formula, case, theory, remark, result
alpha-aluminum trifluoride, C_i defect, DD-RSH-CAM, a lower state may be missing; the guest may have taken a host atom's site; the host's gap may be too wide; this method missed its lab check, (4+/2+) defect level above the top of the valence band 6.08 eV; (4+/2+) defect level below the bottom of the conduction band 9.44 eV
interstitial O in amorphous In-Zn oxide (In:Zn = 1:1), "at a site where it rests at charge 0 as a peroxide ion, with O bonded to Zn at 2.04 Å, In at 2.21 Å, Zn at 2.27 Å, and O bonded to Zn at 2.07 Å, In at 2.17 Å, Zn at 2.28 Å", HSE06 hybrid DFT, "a learned potential made the glass; not checked against measurements, and a related check on crystals missed; one site in one model", (0/2−) defect level above the top of the valence band 1.47 eV